Q: What does LDA give for a Cd substitutional on Al (site 2 of 2) in ordered Sc0.5Al0.5N (P2/m) (1/6 substitution) (remark: doubtful)?
A: The net spin moment of the cell is 0.418 μB and the largest spin moment on one atom is 0.051 μB.

Q: What does r²SCAN give for the (110) surface of CrIr (P4/mmm) (16.8 Å film) (remark: doubtful: the cells may be in different spin or electronic states, so their differences needn't come from the stated change)?
A: The density of states within about 0.2 eV of the Fermi level is 0.947 states/eV per atom.

Q: What does PBEsol give for the intermetallic Au3In2Sn (010) surface (P21/m) (3.8 Å thick layer)?
A: The work function is 4.2 eV.

Task: estimate the PBEsol result for ordered Sn0.5Ge0.25Si0.25 (Pm).
Answer: transverse speed of sound in a polycrystal 2.533 km/s and elastic Debye temperature 277.4 K

Q: What does MACE-MPA-0 (machine-learned potential) give for a P substitutional on O (next to 1 Nb and 2 Sc) in wolframite-type ScNbO4 (1/16 substitution)?
A: The substitution energy is 7.1 eV.

Q: What does optPBE-vdW give for the (100) surface plane of NbVO5 (niobium vanadium oxide) (P4/nmm) (10.2 Å thick layer)?
A: The electron affinity is 5.5 eV.

Q: What does PBEsol give for the (11-20) surface plane of CsGaBiH (cesium gallium bismuth hydride) (P3m1) (6.8 Å thick layer)?
A: The electron affinity is 2.6 eV.

Task: estimate the PBEsol result for the intermetallic MnGa12 (001) surface (Im-3) (11.2 Å thick layer).
Answer: density of states within about 0.2 eV of the Fermi level 0.457 states/eV per atom, spin polarisation near the Fermi level -20.17 % and largest spin moment on one atom 2.519 μB

Q: What does r²SCAN give for an As substitutional on Au in A15 V3Au (1/8 substitution)?
A: The lattice constant a is 4.824 Å, the mean distance from the doped site to its 12 nearest neighbours is 2.618 Å and the change in volume per atom is -0.979 %.

Q: What does PBEsol give for a Ni substitutional on Fe in intermetallic MnFeCo2 (P4/mmm) (25% Ni-doped)?
A: The density of states within about 0.4 eV of the Fermi level is 0.914 states/eV per atom, the spin polarisation near the Fermi level is 9.02 %, the net spin moment of the cell is 32.48 μB and the largest spin moment on one atom is 2.793 μB.

Q: What does r²SCAN give for ScNb2B6 (scandium niobium boride) (P6/mmm)?
A: The formation energy is -0.9 eV per atom.

Task: estimate the PBEsol result for a neutral Au monovacancy in AuCuSi (gold copper silicide) (F-43m) (24 atoms per supercell) (remark: doubtful: the cell's symmetry or starting geometry may have kept it from a lower structure).
Answer: density of states within about 0.4 eV of the Fermi level 0.378 states/eV per atom

Q: What does r²SCAN give for Pd substituting for Pt in Ca3Pt2In3 (P31m) (1 in 6)?
A: The density of states within about 0.4 eV of the Fermi level is 0.514 states/eV per atom.

Task: estimate the HSE06 result for NaLiMnBr4 (sodium lithium manganese bromide) (I-4).
Answer: electron effective mass 0.40 electron masses

Task: estimate the HSE06 result for intermetallic RuIr4 (I4/m).
Answer: calculated band gap 0.0 eV

Task: estimate the r2SCAN+rVV10 result for MgCu2SiSe4 (Pmn21).
Answer: calculated widest gap near the Fermi level 1.300 eV and calculated gap between filled and empty levels 1.300 eV

Task: estimate the r²SCAN result for the Na2 Nb2 S1 Se3 (11-20) surface (P3m1) (3.5 Å thick layer).
Answer: surface energy 0.7 J/m²

Task: estimate the PBEsol result for an Y substitutional on Ba in Rb2BaO2 (rubidium barium oxide) (C2/m) (1/7 substitution).
Answer: lattice constant a 6.742 Å, lattice constant b 3.891 Å, lattice constant c 11.60 Å, mean distance from the doped site to its 6 nearest neighbours 2.361 Å and change in volume per atom 7.785 %

Task: estimate the WC result for a neutral O vacancy (site 4 of 4) in MgCrP2O7 (C2) (33-atom cell).
Answer: calculated gap between filled and empty levels 0.535 eV

Task: estimate the HSE06 result for a neutral O vacancy (next to 1 Cd, 2 In and 1 Mg) in MgCdIn4O8 (C2/m) (28-atom cell).
Answer: calculated widest gap near the Fermi level 1.277 eV and calculated gap between filled and empty levels 1.277 eV

Q: What does HSE06 give for the intermetallic Co2ZnAl3 (110) surface (P4/mmm) (8.1 Å thick layer) (remark: doubtful: it includes the strain energy of another functional's geometry)?
A: The surface energy is 1.3 J/m².

Q: What does PBEsol give for a Lu substitutional on Pt in Cu3Au-type PtCu3 (1/8 substitution)?
A: The density of states within about 0.4 eV of the Fermi level is 0.394 states/eV per atom.

Task: estimate the r²SCAN result for intermetallic Pd5Zn6 (C2/m).
Answer: lattice constant a 7.251 Å, lattice constant b 12.86 Å, lattice constant c 4.297 Å, density 9.505 g/cm³, mean distance to the nearest neighbour 2.579 Å and β of the conventional cell 126.3 °

Task: estimate the HISS result for the (10-10) surface of Sr2AsCl (R-3m) (7.7 Å film) (remark: doubtful: it includes the strain energy of another functional's geometry).
Answer: surface energy 0.8 J/m²

Task: estimate the r2SCAN+D3(BJ) result for a neutral Mg interstitial in Cd3 Mg3 S4 Te2 (Cm) (36 atoms per supercell).
Answer: net spin moment of the cell 0.000 μB and largest spin moment on one atom 0.000 μB

Task: estimate the HSE06 result for HfGaS (hafnium gallium sulfide) (P4/nmm).
Answer: density of states within about 0.4 eV of the Fermi level 0.250 states/eV per atom

Q: What does HSE06 give for the (11-20) surface plane of SrLaPt2P2 (strontium lanthanum platinum phosphide) (P-3m1) (6.2 Å thick layer) (remark: doubtful: it includes the strain energy of another functional's geometry)?
A: The surface energy is 1.2 J/m².

Task: estimate the HISS result for the (110) surface plane of Cs2Ni3S4 (cesium nickel sulfide) (Fmmm) (10.1 Å thick layer).
Answer: ionization energy 4.0 eV

Q: What does rVV10 give for a neutral Sn-on-Ti antisite (site 2 of 2) in ZrTi2SnS8 (P2/m) (24-atom cell, from the pure elements)?
A: The formation energy is 3.2 eV.

Q: What does PBEsol give for intermetallic CuGa4Al (I4/mcm)?
A: The density of states within about 0.4 eV of the Fermi level is 0.308 states/eV per atom.

Q: What does vdW-DF3-opt2 give for the (100) surface of MgPb2SSe2 (Imm2) (4.1 Å film)?
A: The electron affinity is 3.3 eV.

Task: estimate the HSE03 result for a (110)-oriented film of intermetallic MgMnAu2 (~9 Å thick, outermost Mg replaced by Zn) (remark: doubtful).
Answer: work function 4.4 eV